{"compound": "kyawthuite (BiSbO4)", "space_group": "C2/c", "method": "r²SCAN", "crystallographic density Dx [g/cm^3]": 8.31, "E_compound − E_competing phases [meV atom⁻¹]": -73, "cohesive energy (E_coh) [eV per atom]": 4.21}
{"compound": "TaSb", "space_group": "P-6m2", "method": "r²SCAN", "crystallographic density Dx [g/cm^3]": 11.96, "E_compound − E_competing phases [meV atom⁻¹]": 225, "cohesive energy (E_coh) [eV per atom]": 5.23, "density of states at the Fermi level [per eV per atom]": 0.15}
{"compound": "YPd", "space_group": "Pm-3m", "method": "r²SCAN", "crystallographic density Dx [g/cm^3]": 7.58, "E_compound − E_competing phases [meV atom⁻¹]": 34, "cohesive energy (E_coh) [eV per atom]": 5.00, "density of states at the Fermi level [per eV per atom]": 0.56}
{"compound": "Li6Ca5In4Br20", "space_group": "P-3", "method": "r2SCAN+rVV10", "crystallographic density Dx [g/cm^3]": 3.57, "cohesive energy (E_coh) [eV per atom]": 3.45}
{"compound": "CrCl2", "space_group": "P42/mnm", "experiment": "CrCl2 (Pnnm): cohesive energy 3.58 eV per atom (heats of formation); CrCl2 (orthorhombic, Pnnm): density 2.878 g/cm³", "method": "r2SCAN+rVV10", "crystallographic density Dx [g/cm^3]": 2.99, "E_compound − E_competing phases [meV atom⁻¹]": 7, "cohesive energy (E_coh) [eV per atom]": 3.56}
{"compound": "CuNbF6", "space_group": "R-3", "method": "r2SCAN+D4", "crystallographic density Dx [g/cm^3]": 4.21, "E_compound − E_competing phases [meV atom⁻¹]": 30}
{"compound": "HgPbBi", "space_group": "P3m1", "method": "LDA", "crystallographic density Dx [g/cm^3]": 12.61, "density of states at the Fermi level [per eV per atom]": 0.51}
{"compound": "RbNa2LuF6", "space_group": "P4_2", "method": "r²SCAN", "crystallographic density Dx [g/cm^3]": 4.51, "cohesive energy (E_coh) [eV per atom]": 4.77}
{"compound": "Pd3IrTe4", "space_group": "P-3m1", "method": "r²SCAN", "crystallographic density Dx [g/cm^3]": 9.87, "E_compound − E_competing phases [meV atom⁻¹]": 111, "cohesive energy (E_coh) [eV per atom]": 3.83, "density of states at the Fermi level [per eV per atom]": 0.48}
{"compound": "Pr3Al5O12", "space_group": "Ia-3d", "method": "r²SCAN", "crystallographic density Dx [g/cm^3]": 5.33, "E_compound − E_competing phases [meV atom⁻¹]": 49}
{"compound": "CdAlBO4", "space_group": "I-4", "method": "r²SCAN", "crystallographic density Dx [g/cm^3]": 4.49, "cohesive energy (E_coh) [eV per atom]": 5.66}
{"compound": "BeAl2Te4", "space_group": "I-42m", "method": "r2SCAN+rVV10", "crystallographic density Dx [g/cm^3]": 4.72, "cohesive energy (E_coh) [eV per atom]": 3.57}
{"compound": "Li3IrAl4", "space_group": "R3m", "method": "r²SCAN", "crystallographic density Dx [g/cm^3]": 4.60, "cohesive energy (E_coh) [eV per atom]": 3.75, "density of states at the Fermi level [per eV per atom]": 0.256}
{"compound": "Ba2AsI", "space_group": "R-3m", "method": "r2SCAN+rVV10", "crystallographic density Dx [g/cm^3]": 4.80, "E_compound − E_competing phases [meV atom⁻¹]": -69, "cohesive energy (E_coh) [eV per atom]": 4.00}
{"compound": "Li13Cu4Cl9", "space_group": "Cmmm", "method": "rev-vdW-DF2", "crystallographic density Dx [g/cm^3]": 2.64, "density of states at the Fermi level [per eV per atom]": 0.10}
{"compound": "HfGeTe4", "space_group": "Cmc21", "experiment": "density 7.35 g/cm³ (orthorhombic, 113 K, X-ray density)", "method": "rev-vdW-DF2", "crystallographic density Dx [g/cm^3]": 7.16, "E_compound − E_competing phases [meV atom⁻¹]": -4}
{"compound": "NbO2Br2", "space_group": "P-1", "method": "r2SCAN+D4", "crystallographic density Dx [g/cm^3]": 4.59, "E_compound − E_competing phases [meV atom⁻¹]": 22}
{"compound": "Mg3NiAl3Si2", "space_group": "P-62m", "method": "r²SCAN", "crystallographic density Dx [g/cm^3]": 3.02, "E_compound − E_competing phases [meV atom⁻¹]": 51, "cohesive energy (E_coh) [eV per atom]": 3.56, "density of states at the Fermi level [per eV per atom]": 0.18}
{"compound": "Hf3Au2BeAl3", "space_group": "P-62m", "method": "r²SCAN", "crystallographic density Dx [g/cm^3]": 10.93, "cohesive energy (E_coh) [eV per atom]": 4.99, "density of states at the Fermi level [per eV per atom]": 0.531}
{"compound": "In4SiO4", "space_group": "I4_1/a", "method": "r²SCAN", "crystallographic density Dx [g/cm^3]": 5.45, "E_compound − E_competing phases [meV atom⁻¹]": 157, "cohesive energy (E_coh) [eV per atom]": 4.40}
{"compound": "AlSeCl", "space_group": "P21/m", "experiment": "density 2.43 g/cm³ (monoclinic)", "method": "r2SCAN+rVV10", "crystallographic density Dx [g/cm^3]": 2.98, "E_compound − E_competing phases [meV atom⁻¹]": 19, "cohesive energy (E_coh) [eV per atom]": 3.94}
{"compound": "vanadium pentasulfide (V2S5)", "space_group": "C2/m", "experiment": "V2S5 (phase not stated): density 3 g/cm³ (288 to 298 K)", "method": "r²SCAN", "crystallographic density Dx [g/cm^3]": 3.16, "E_compound − E_competing phases [meV atom⁻¹]": 236, "cohesive energy (E_coh) [eV per atom]": 4.12, "density of states at the Fermi level [per eV per atom]": 0.33}
{"compound": "Cs2MgH4", "space_group": "I4/mmm", "method": "r2SCAN+rVV10", "crystallographic density Dx [g/cm^3]": 3.69, "E_compound − E_competing phases [meV atom⁻¹]": -1, "cohesive energy (E_coh) [eV per atom]": 2.18}
{"compound": "TlC2O2", "space_group": "C2/m", "method": "r2SCAN+rVV10", "crystallographic density Dx [g/cm^3]": 5.79, "E_compound − E_competing phases [meV atom⁻¹]": 300, "cohesive energy (E_coh) [eV per atom]": 5.35}